Computed values

compound & symmetry & functional & remark & mixing enthalpy with respect to P$\bar{3}$1m Nb$_2$N and P$\bar{3}$1m V$_2$N [meV/atom] \\
\hline
Nb$_5$VN$_3$ & Cm, monoclinic & LDA & doubtful: it includes the strain energy of another functional's geometry & 34.98 \\